Simulation summary

We ran DFT-r2SCAN on ZnMg14Sb (space group P-6m2) and found that its Im ε_inter at ħω = 0.5 eV is 182, its Im ε_inter at ħω = 0.75 eV is 117, its Im ε_inter at ħω = 1 eV is 81, its Im ε_inter at ħω = 1.25 eV is 55, its Im ε_inter at ħω = 1.5 eV is 36 and its Im ε_inter at ħω = 2 eV is 17.
We ran DFT-r2SCAN on Hf3CoPd2Al3 (space group P-62m) and found that its Im ε_inter at ħω = 0.5 eV is 32, its Im ε_inter at ħω = 0.75 eV is 31, its Im ε_inter at ħω = 1 eV is 21, its Im ε_inter at ħω = 1.25 eV is 21, its Im ε_inter at ħω = 1.5 eV is 30 and its Im ε_inter at ħω = 2 eV is 32.
When Sc4GeSbSe2 (space group P2/m) is calculated with DFT-r2SCAN, the Im ε_inter at ħω = 3 eV is 9.5 and the Im ε_inter at ħω = 5 eV is 7.8.
We ran DFT-r2SCAN on AlZrIr2 (space group I4/mmm) and found that its Im ε_inter at ħω = 0.5 eV is 0.68, its Im ε_inter at ħω = 0.75 eV is 4.1, its Im ε_inter at ħω = 1 eV is 6.7, its Im ε_inter at ħω = 1.25 eV is 8.8, its Im ε_inter at ħω = 1.5 eV is 10 and its Im ε_inter at ħω = 2 eV is 15.